First-principles data

rev-vdW-DF2 predicts that the band of the O-H stretch of hydrogen-bonded OH bonded to Si (the higher in wavenumber of 2 such; one mode per cell) at the reacting site after the step O-H* + O-Hf(C5H5)(NMe2)2* → (O)2Hf(C5H5)(NMe2)* + HNMe2 (earlier: HfCp(NMe2)3 binds at O-H and loses NMe2 as HNMe2) on amorphous SiO2 with 4.1 OH per nm² (1.5 nm² cell) (remark: one small patch, and a learned potential made the glass; the product may have lower forms) has a ⟨d⟩ of the stretching bonds of 0.996 Å. r2SCAN+rVV10 gives the band of the Ge-Si stretch of SiH3 bonded to Ge (mixed with the motion of the slab's own bonds; one mode per cell) at the reacting site after the step SiH4(g) → SiH3* + H* (at two bonded surface atoms (bare Ge and bare Ge)) on Si(110) surface with all other sites capped by H (1.3 nm² supercell) (remark: the product may have lower forms) a ⟨d⟩ of the stretching bonds of 2.386 Å and an interatomic force constant along the bond axis, from the Cartesian Hessian of 8.1 eV/Å².